Calculated properties

acetone adsorbed on dried amorphous SiO2, with strained, exposed Si and 1.4 free OH per nm², undissociated, 0.69 molecules/nm² | rev-vdW-DF2//r2SCAN+rVV10 (remark: the same calculation in r2SCAN+rVV10 missed its lab check; one small patch, and a learned potential made the glass; the surface is metastable, as it has a lower form; at best metastable, as a reacted form is lower in r2SCAN+rVV10) | E<sub>slab</sub>+ads − E<sub>slab</sub> − E<sub>ads</sub>,free: -1.29 eV
the bcc W(110) / CsCl-type RuSi(110) junction, listed from the bottom up, matched at 11:6 surface cells, strained by up to 2.1%, each crystal's close-packed rows turned from the last one's by 9° | r²SCAN (remark: this method missed its lab check; an idealized interface) | work of adhesion of RuSi on W: 4.06 J/m2
reconstructed fluorinated β-Ga<sub>2</sub>O<sub>3</sub>(010) with terminal and bridging F after adsorption of 5.8 HF/nm², cell area 1.37 nm² | r2SCAN+rVV10 (remark: a rebuilt layer, which a real surface needn't reach; from a provisional projection) | ICOHP(H-O), mean for added H bonded to 1 O: -8.91 eV | mean BO(H–O) by ICOBI, added H bonded to 1 O: 0.70
O vacancy with 2 added H atoms near the monoclinic HfO<sub>2</sub>(001)/amorphous SiO<sub>2</sub> interface, at a depth of 1.5 Å in monoclinic HfO<sub>2</sub> from interface 1 | TASK (remark: one site in one model; a metastable level in HSE06; the same calculation in HSE06 missed its lab check) | E<sub>t</sub> − E<sub>V</sub> (+2/+1, m-HfO<sub>2</sub>): 4.41 eV | E<sub>t</sub> − E<sub>V</sub> (+1/0, m-HfO<sub>2</sub>): 2.09 eV
gas-phase reaction SbH2(OMe) → SbH3 + HCHO | ωB97M-V//PBE0-D3(BJ) (remark: not checked against measurements) | ΔH<sub>rxn</sub> at 298 K: 86.7 kJ/mol | G(products) − G(reactants) at 298 K and 1 bar: 44 kJ/mol | G(products) − G(reactants) at 500 K and 1 bar: 15 kJ/mol | G(products) − G(reactants) at 700 K and 1 bar: -13 kJ/mol
wurtzite GaN with Lu on 33.3% of the cation sites, stress-free, one quasi-random Ga32Lu16N48 cell, uniform polarization reversal through the layered hexagonal structure | r²SCAN (remark: not checked against measurements) | polarization reversal barrier: 247.0 meV per formula unit | energy of the switched state relative to the initial state, with the dopant sites unchanged: 1.5 meV per formula unit | c-axis spontaneous polarization, half the polarization change on switching: 111.3 μC/cm2
reaction in water of the NH<sub>2</sub>O⁻ anion with the silicon nitride model compound Si(NH<sub>2</sub>)<sub>3</sub>-N(SiH<sub>3</sub>)<sub>2</sub> to break the Si–N bond, 1 M etchant, 3 more waters treated explicitly, associative channel | ωB97M-V/SMD//B3LYP-D4 (remark: this method missed its lab check) | free energy of the pre-reaction complex with respect to the isolated reactants at 25 °C: 21.7 kJ/mol | relative Gibbs energy of TS1 (Si-O formation, 25 °C, separated reactants taken as zero): 91.0 kJ/mol | relative Gibbs energy of the intermediate adduct (25 °C, separated reactants taken as zero): 30.9 kJ/mol | G<sub>rel</sub>(TS2) at 25 °C (Si–N bond rupture, isolated reactants = 0): 56.8 kJ/mol | Gibbs free energy of the product complex relative to the separated reactants at 25 °C: -2.2 kJ/mol
gas-phase dissociative ionization e⁻ + SiMe2(NH2)2 → SiMe2(NH2) + NH2⁺ + 2 e⁻ | B2GP-PLYP-D3(BJ)//ωB97X-D3(BJ) (remark: not checked against measurements) | E<sub>th</sub> (thermochemical, 0 K): 15.70 eV
reaction NH<sub>2</sub>Cl(g) → NH<sub>2</sub>(g) + Cl(g) | CCSD(T)//ωB97X-D3(BJ) (remark: not checked against measurements) | D_0: 2.51 eV
hydrogenated amorphous silicon carbide (SiC:H) with 42% H (modelled as Si40C44H60), reaction Si-Si + NH3 → Si-NH2 + H-Si of one molecule with one Si-Si bond, at one 2.39 Å bond picked for a low product, with the attacked Si bonded to 1 H, 2 C and 1 Si, and the leaving Si to 2 C and 2 Si at angles of 95°, 115° and 130° to the bond | r2SCAN+rVV10 (remark: not checked against measurements; the glass is a bond-switching model; other bonds change too) | energy of the pre-reaction complex relative to the gas-phase molecule and the bare glass: -0.11 eV
In<sub>2</sub>O<sub>3</sub> with an amorphous structure, In atom (bonded to 5 O at 2.04 to 2.28 Å), quenched sample no. 2, free of defects | r²SCAN (remark: such values missed their lab check, which had only other elements; a learned potential made the glass) | nuclear quadrupole interaction constant C_Q(¹¹⁵In): -201 MHz | asymmetry η<sub>Q</sub> of the quadrupole coupling tensor: 0.29
2H-MoSe<sub>2</sub>, interstitial F (F<sub>i</sub>), μ<sub>i</sub> = μ<sub>i</sub>(pure element) for every species | rev-vdW-DF2 with HSE06 band edges (remark: a lower state may be missing; not checked against measurements) | midgap formation energy: -1.40 eV | favored charge state for the Fermi level at the gap center: -1 e